Calculated properties

At the DFT (r2SCAN) level, NiPdZn2 [#123] shows an average QTAIM charge of Ni of -0.15 e, an average QTAIM charge of Pd of -0.57 e and an average QTAIM charge of Zn of 0.36 e.
At the DFT (r2SCAN) level, Mn4PtTi5 [#123] shows an average QTAIM charge of Ti of 1.20 e, an average QTAIM charge of Mn of -1.11 e and an average QTAIM charge of Pt of -1.55 e.
According to r2SCAN+rVV10, Pd2Se3S [C2/m] has an average QTAIM charge of Pd of 0.34 e, an average QTAIM charge of Se of -0.11 e and an average QTAIM charge of S of -0.37 e.
At the DFT (r2SCAN) level, O7Ti3Tl2 [#11] shows an average QTAIM charge of Tl of 0.75 e, an average QTAIM charge of Ti of 2.31 e and an average QTAIM charge of O of -1.21 e.
At the r2SCAN+rVV10 level, CoS4Tl [#2] shows an average QTAIM charge of Tl of 0.61 e, an average QTAIM charge of Co of 0.73 e and an average QTAIM charge of S of -0.34 e.
According to DFT (r2SCAN), Al4IrPtSc2 [#38] has an average QTAIM charge of Sc of 1.61 e, an average QTAIM charge of Ir of -4.36 e, an average QTAIM charge of Pt of -3.97 e and an average QTAIM charge of Al of 1.28 e.
According to r2SCAN+U, BaLaMnNbO6 [#1] has an average QTAIM charge of Ba of 1.57 e, an average QTAIM charge of La of 2.16 e, an average QTAIM charge of Mn of 1.55 e, an average QTAIM charge of Nb of 2.80 e and an average QTAIM charge of O of -1.35 e.
According to DFT (r2SCAN), FePS [#14] has an average QTAIM charge of Fe of 0.56 e, an average QTAIM charge of P of 0.03 e and an average QTAIM charge of S of -0.59 e.
According to DFT (r2SCAN), B2CFe2La2 [#12] has an average QTAIM charge of La of 1.50 e, an average QTAIM charge of Fe of 0.13 e, an average QTAIM charge of B of -0.93 e and an average QTAIM charge of C of -1.41 e.
According to DFT (r2SCAN), GeNiZr4 [#97] has an average QTAIM charge of Zr of 0.78 e, an average QTAIM charge of Ni of -1.41 e and an average QTAIM charge of Ge of -1.71 e.
According to DFT (r2SCAN), AgAu2Cu2Zn2 [#12] has an average QTAIM charge of Cu of 0.09 e, an average QTAIM charge of Ag of 0.06 e, an average QTAIM charge of Au of -0.54 e and an average QTAIM charge of Zn of 0.42 e.
At the DFT (r2SCAN) level, Mg2O3Zn [#9] shows an average QTAIM charge of Mg of 1.73 e, an average QTAIM charge of Zn of 1.24 e and an average QTAIM charge of O of -1.57 e.
According to DFT (r2SCAN), Cs2Ru(NO)(C2O4)Cl3 [P-1] has an average QTAIM charge of Cs of 0.91 e, an average QTAIM charge of Ru of 1.54 e, an average QTAIM charge of C of 1.72 e, an average QTAIM charge of O of -1.04 e, an average QTAIM charge of N of 0.17 e and an average QTAIM charge of Cl of -0.59 e.
At the DFT (r2SCAN) level, Ga3Pd12Sb [#123] shows an average QTAIM charge of Pd of -0.23 e, an average QTAIM charge of Ga of 0.68 e and an average QTAIM charge of Sb of 0.70 e.
At the DFT (r2SCAN) level, Bi5LaO9 [#8] shows an average QTAIM charge of La of 2.20 e, an average QTAIM charge of Bi of 1.85 e and an average QTAIM charge of O of -1.27 e.
According to r2SCAN+rVV10, Cs3I9Y2 [#194] has an average QTAIM charge of Cs of 0.86 e, an average QTAIM charge of Y of 1.94 e and an average QTAIM charge of I of -0.72 e.